Computed values

Crystal; Symmetry; Method; Remark; net magnetization [Bohr magnetons per atom]
La8Cu7VO24; Pm-3m; r²SCAN+U; -; 0.01
cubic La4Rh3; I-43d, no. 220; r2SCAN; -; 0.00
monoclinic Ga2Ti2O7; P2/m, no. 10; r2SCAN; -; 0.00
Ga8AsP7; F-43m; HSE06; -; 0.00
ScAg3Zn8; P3m1; r2SCAN; -; 0.00
orthorhombic Pd4GeSb; Pnma, no. 62; r²SCAN+rVV10; -; 0.00
rhombohedral BiAl53N54; R3, no. 146; r2SCAN; -; 0.00
CuPdS2; Pmna; r2SCAN; -; 0.00
Sr6Rh5O15; R32; r2SCAN; -; 0.00
Ag2MgSiS4; I-42m; HSE06+D3; -; 0.00
monoclinic Cu2HgGeS4; Pc, no. 7; HSE06; -; 0.00
trigonal CaLaNi2Pb2; P-3m1, no. 164; r2SCAN; the magnetic order is undecided; 0.00
Yb2Te5O13; P-1; r²SCAN+D4; the magnetic order is undecided; 0.10
rock-salt stannous telluride; Fm-3m, no. 225; optB86b-vdW; -; 0.00
monoclinic Zr2NiCu; P2_1/m, no. 11; r2SCAN; -; 0.00
wurtzite-derived Mg2SbN3; -; HSE06+D3; -; 0.00
tetragonal Mg2Ir5SiB2; P4/mbm, no. 127; r2SCAN; -; 0.00
orthorhombic NbIr5; Cmmm, no. 65; r2SCAN; -; 0.00
orthorhombic NaHgAsO4; Cmcm, no. 63; r2SCAN; -; 0.00
tetragonal Zr4GaP; P4/mcc, no. 124; r²SCAN+rVV10; -; 0.00
orthorhombic Cu2ZnAlF7; Imma, no. 74; r2SCAN; -; 0.00
W15Mo16Fe; F-43m; PBEsol; -; 0.08
cubic elemental sodium; Fm-3m, no. 225; r2SCAN; -; 0.00
orthorhombic Gd2Os; Pnma, no. 62; r²SCAN+rVV10; the magnetic order is undecided; 4.86
monoclinic Mn4Co5Ga; C2/m, no. 12; r2SCAN; -; 1.61
MgPdZn2; Fm-3m; r2SCAN; -; 0.00
monoclinic CaPd3Si2; C2/m, no. 12; r2SCAN; -; 0.00
rhombohedral LuScO2; R-3m, no. 166; r²SCAN+rVV10; -; 0.00
tetragonal Mg2GaPN4; I-4, no. 82; HSE06; -; 0.00
monoclinic Cu2GeSeS2; Cc, no. 9; r2SCAN; -; 0.00
rhombohedral trimanganese tellurate; R-3, no. 148; r2SCAN; -; 0.00
monoclinic Nb(NS2)8(AsF6)7F6; C2/m, no. 12; rev-vdW-DF2; -; 0.00